First-principles data

crystal  space group  method  result
orthorhombic CdCrGaO$_4$  Imma  r²SCAN+U shifted to the HSE06 gap  RI (long-wavelength limit) 2.02; ε$_∞$ 4.07; n(589 nm) 2.07; long-wavelength birefringence 0.042; birefringence (λ = 589 nm) 0.047; reciprocal dispersive power 29
Rb2MnVS4  Fddd  r²SCAN+rVV10 shifted to the HSE06 gap  RI (long-wavelength limit) 2.18; ε$_∞$ 4.74; n(589 nm) 2.86; long-wavelength birefringence 0.395; birefringence (λ = 589 nm) 1.692; direct optical absorption onset E$_{onset}$ at 1 μm⁻¹ 2.13 eV
monoclinic AgGe$_2$Na$_5$S$_7$  C2/c  r²SCAN shifted to the HSE06 gap  RI (long-wavelength limit) 2.11; ε$_∞$ 4.46; n(589 nm) 2.21; long-wavelength birefringence 0.076; birefringence (λ = 589 nm) 0.086; reciprocal dispersive power 15
CdBeO2  Pna21  r²SCAN shifted to the HSE06 gap  RI (long-wavelength limit) 1.97; ε$_∞$ 3.87; n(589 nm) 2.03; long-wavelength birefringence 0.051; birefringence (λ = 589 nm) 0.062; reciprocal dispersive power 18
MnInTaO6  P42nm  r²SCAN+U shifted to the HSE06 gap  RI (long-wavelength limit) 2.31; ε$_∞$ 5.35; n(589 nm) 2.42; long-wavelength birefringence 0.083; birefringence (λ = 589 nm) 0.077; reciprocal dispersive power 15
RbK2IF8  I-4m2  r²SCAN shifted to the HSE06 gap  RI (long-wavelength limit) 1.61; ε$_∞$ 2.59; n(589 nm) 1.64; long-wavelength birefringence 0.002; birefringence (λ = 589 nm) 0.003; reciprocal dispersive power 28
C28H14F10N4  P-1  r²SCAN+rVV10 shifted to the HSE06 gap  RI (long-wavelength limit) 1.88; ε$_∞$ 3.52; n(589 nm) 2.01; long-wavelength birefringence 0.801; birefringence (λ = 589 nm) 1.052; direct optical absorption onset E$_{onset}$ at 1 μm⁻¹ 3.18 eV
orthorhombic BaBrI  Pnma  r²SCAN+rVV10 shifted to the HSE06 gap  RI (long-wavelength limit) 1.98; ε$_∞$ 3.92; n(589 nm) 2.03; long-wavelength birefringence 0.010; birefringence (λ = 589 nm) 0.011; reciprocal dispersive power 27
monoclinic CrF$_8$Rb$_2$  C2/m  r²SCAN shifted to the HSE06 gap  RI (long-wavelength limit) 1.55; ε$_∞$ 2.40; n(589 nm) 1.60; long-wavelength birefringence 0.123; birefringence (λ = 589 nm) 0.145; direct optical absorption onset E$_{onset}$ at 1 μm⁻¹ 2.39 eV
double perovskite Ba2CdWO6  Fm-3m  r²SCAN shifted to the HSE06 gap  RI (long-wavelength limit) 2.09; ε$_∞$ 4.37; n(589 nm) 2.14; reciprocal dispersive power 29; direct optical absorption onset E$_{onset}$ at 1 μm⁻¹ 4.84 eV; calculated onset energy in excess of the band gap E$_g$ 0.28 eV
rhombohedral BaBr$_6$In$_2$Pb  R3  r²SCAN+rVV10 shifted to the HSE06 gap  RI (long-wavelength limit) 2.16; ε$_∞$ 4.68; n(589 nm) 2.29; long-wavelength birefringence 0.016; birefringence (λ = 589 nm) 0.054; reciprocal dispersive power 11
triclinic C$_6$H$_4$CuN$_5$  P$\bar{1}$  r²SCAN+rVV10 shifted to the HSE06 gap  RI (long-wavelength limit) 1.97; ε$_∞$ 3.86; n(589 nm) 2.07; long-wavelength birefringence 0.501; birefringence (λ = 589 nm) 0.579; reciprocal dispersive power 10
monoclinic Br$_6$NaU  C2  r²SCAN+U shifted to the HSE06 gap  RI (long-wavelength limit) 1.89; ε$_∞$ 3.58; n(589 nm) 2.00; long-wavelength birefringence 0.009; birefringence (λ = 589 nm) 0.012; reciprocal dispersive power 8.3
TlAgScCl6  C2  r²SCAN+rVV10 shifted to the HSE06 gap  RI (long-wavelength limit) 2.31; ε$_∞$ 5.32; n(589 nm) 1.78; long-wavelength birefringence 0.625; birefringence (λ = 589 nm) 0.556; direct optical absorption onset E$_{onset}$ at 1 μm⁻¹ 1.18 eV
triclinic C$_{11}$H$_{15}$NO$_5$  P$\bar{1}$  r²SCAN+rVV10 shifted to the HSE06 gap  RI (long-wavelength limit) 1.65; ε$_∞$ 2.73; n(589 nm) 1.68; long-wavelength birefringence 0.244; birefringence (λ = 589 nm) 0.280; reciprocal dispersive power 28
monoclinic Cl$_6$K$_2$MnPb  C2/m  r²SCAN+U+rVV10 shifted to the HSE06 gap  RI (long-wavelength limit) 1.81; ε$_∞$ 3.29; n(589 nm) 1.86; long-wavelength birefringence 0.027; birefringence (λ = 589 nm) 0.030; reciprocal dispersive power 25